Simulation summary

| formula | symmetry | case | method | remark | result |
|---|---|---|---|---|---|
| Al$_3$Cu$_2$ | #164 | Zn$_{\mathrm{Cu}}$ center, 1-in-12 replacement | v2-sregTM | - | density of states within about 0.4 eV of the Fermi energy 0.276 states/eV per atom |
| SnGa$_2$Ca | #62 | - | PET-OMAD-S (machine-learned potential) | - | compression modulus 40 GPa |
| CaRbBrI$_2$ | #11 | - | PBEsol | without LO-TO splitting | top zone-centre optical mode 223 cm⁻¹ |
| NiCo$_3$Si$_2$ | #31 | Ir$_{\mathrm{Co}}$ center (site 2 of 3), 1-in-12 replacement | PET-OMat-S (machine-learned potential) | - | substitution energy E$_{sub}$ 0.0 eV |
| NiSeO3 | Pnma | - | HSE06 | not the ground state | a-axis length 5.902 angstrom; unit-cell edge length b 7.543 angstrom; unit-cell edge length c 4.950 angstrom; volumetric mass density 5.596 g/cc; average nearest-neighbor distance ⟨d$_{NN}$⟩ 1.787 angstrom; closest atom–atom distance 1.712 angstrom |
| Al$_3$Mo$_4$ | #139 | Fe$_{\mathrm{Mo}}$ center (next to 6 Al and 8 Mo), 1-in-20 replacement | PBEsol | - | substitution energy E$_{sub}$ 0.4 eV |
| Cu$_5$Si$_{10}$Ge$_2$P$_{13}$ | #8 | short dopant–dopant distance | LDA | doubtful: it includes the strain energy of another functional's geometry | energy change ΔE on forming the pair from isolated defects -0.621 eV |
| BaSc4Al5 | P4/mmm | Ga substituting for Al (site 3 of 3), 1 in 20 | HSEsol | - | density of states within about 0.4 eV of the Fermi energy 0.446 states/eV per atom |
| ZnCuIrSr | #160 | - | r2SCAN+SOC | - | density of states within about 0.4 eV of the Fermi energy 0.444 states/eV per atom |
| BiIn$_2$Ni$_3$ | #187 | neutral Ni$_{\mathrm{Bi}}$ center, supercell size: 36 atoms, reference: pure elements | HSE06 | doubtful: it includes the strain energy of another functional's geometry | formation energy E$_f$ 1.4 eV |
| (1 0 0) InTi$_3$N surface | #12 | film 4.4 angstroms in thickness | PBEsol | - | surface energy γ 1.7 J/m² |
| MgV2O4 | Imma | Se substituting for O (next to 2 Mg and 2 V), 1 in 16 | AM05 | - | density of states within about 0.4 eV of the Fermi energy 0.497 states/eV per atom; near-E$_F$ spin polarization 94.44 %; total magnetization of the cell 16 μ_B; max. atomic spin moment m$_s$ 2.050 μ_B |